DFT-r2SCAN run on amorphous InGaZnO4 (cooled at 270 K/ps), O atom (bonded to 2 In and 2 Zn at 1.97 to 2.35 Å), defect-free, quenched sample 4 (remark: such values missed their lab check; a learned potential made the glass) finished: quadrupole coupling C_Q of ¹⁷O = 2.83 MHz, field-gradient asymmetry η = 0.64
HSE06 on r2SCAN geometries run on a-In–Ga–Zn–O with cation ratio In:Ga:Zn = 1:3:2, O atom (bonded to 2 Ga and 1 Zn; to 1 In, 2 Ga and 1 Zn without the defect; 3.10 Å from the defect) at interstitial H (charge -1; as a hydroxyl; nearest metals Ga at 2.4 Å, Zn at 2.5 Å, In at 3.1 Å, Ga at 3.4 Å and Zn at 3.7 Å) (remark: such values missed their lab check; a learned potential made the glass; it may ionize in a larger cell; metals trap two of the electrons, and in HSE06 such forms are almost never as stable as charge +1) finished: quadrupole coupling C_Q of ¹⁷O = -5.74 MHz
DFT-r2SCAN run on a-In–Ga–Zn–O with cation ratio In:Ga:Zn = 2:1:1, O atom (bonded to 3 In; 3.98 Å from the defect) at interstitial H (charge +1; as a hydroxyl; nearest metals In at 2.6 Å, Ga at 2.6 Å, In at 2.7 Å, Ga at 2.8 Å and In at 2.8 Å) (remark: such values missed their lab check; a learned potential made the glass) finished: quadrupole coupling C_Q of ¹⁷O = -2.77 MHz, field-gradient asymmetry η = 0.70
LAK on r2SCAN geometries run on amorphous GaZnO_x (Ga/Zn = 5/1), O atom (bonded to 2 Ga and 1 Zn; 2.53 Å from the defect) at an O vacancy (charge 0; the missing O was bonded to 2 Ga and 1 Zn; nearest metals Ga at 1.6 Å, Ga at 1.8 Å, Zn at 2.5 Å, Ga at 3.0 Å and Ga at 3.3 Å) (remark: such values missed their lab check; a learned potential made the glass) finished: quadrupole coupling C_Q of ¹⁷O = 5.51 MHz
HSE06 on r2SCAN geometries run on amorphous InGaO_x (In/Ga = 3/1), O atom (bonded to 3 In and 1 Ga; 3.76 Å from the defect) at an O vacancy (charge +2; the missing O was bonded to 3 In; nearest metals In at 2.2 Å, In at 2.3 Å, In at 2.3 Å, In at 3.6 Å and In at 3.6 Å) (remark: such values missed their lab check; a learned potential made the glass) finished: quadrupole coupling C_Q of ¹⁷O = 2.55 MHz
LAK on r2SCAN geometries run on amorphous In-Ga-Zn oxide (In:Ga:Zn = 3:1:2), O atom (bonded to 1 In, 1 Ga and 1 Zn; to 2 In, 1 Ga and 1 Zn without the defect; 3.43 Å from the defect) at interstitial H (charge -1; as a hydroxyl; nearest metals Zn at 2.3 Å, In at 2.4 Å, In at 2.7 Å, In at 2.8 Å and In at 3.0 Å) (remark: such values missed their lab check; a learned potential made the glass; metals trap two of the electrons, and in HSE06 such forms are almost never as stable as charge +1; includes a lasting rearrangement of the glass) finished: quadrupole coupling C_Q of ¹⁷O = 3.16 MHz
LAK on r2SCAN geometries run on amorphous In-Ga-Zn oxide (In:Ga:Zn = 1:4:1), O atom (bonded to 2 Ga and 1 Zn; 3.51 Å from the defect) at interstitial H (charge -1; as a hydroxyl; nearest metals Ga at 2.4 Å, Zn at 2.6 Å, In at 2.8 Å, In at 2.9 Å and Ga at 3.2 Å) (remark: such values missed their lab check; a learned potential made the glass; metals trap two of the electrons, and in HSE06 such forms are almost never as stable as charge +1) finished: quadrupole coupling C_Q of ¹⁷O = 5.65 MHz
LAK on r2SCAN geometries run on a-In–Ga–Zn–O with cation ratio In:Ga:Zn = 3:1:1, O atom (bonded to 2 In, 1 Ga and 1 Zn; 2.62 Å from the defect) at interstitial H (charge +1; as a hydroxyl; nearest metals Ga at 2.5 Å, Zn at 2.6 Å, In at 2.7 Å, In at 2.9 Å and In at 3.1 Å) (remark: such values missed their lab check; a learned potential made the glass) finished: quadrupole coupling C_Q of ¹⁷O = -2.86 MHz
LAK on r2SCAN geometries run on amorphous In-Ga-Zn oxide (In:Ga:Zn = 1:1:2), O atom (bonded to 1 Ga and 2 Zn; 3.70 Å from the defect) at an O vacancy (charge +2; the missing O was bonded to 1 In, 1 Ga and 2 Zn; nearest metals Zn at 2.4 Å, Zn at 2.4 Å, Ga at 2.6 Å, Zn at 3.3 Å and Ga at 3.4 Å) (remark: such values missed their lab check; a learned potential made the glass; includes a lasting rearrangement of the glass) finished: quadrupole coupling C_Q of ¹⁷O = 4.28 MHz
HSE06 on r2SCAN geometries run on a-In–Ga–Zn–O with cation ratio In:Ga:Zn = 2:1:2, O atom (bonded to 1 In, 1 Ga and 2 Zn; to 1 Ga and 2 Zn without the defect; 2.54 Å from the defect) at interstitial H (charge -1; as H on metal; nearest metals Zn at 1.6 Å, Zn at 1.7 Å, Ga at 2.8 Å, Zn at 3.3 Å and Ga at 3.3 Å) (remark: such values missed their lab check; a learned potential made the glass; usually not the lowest form at this charge) finished: quadrupole coupling C_Q of ¹⁷O = -3.26 MHz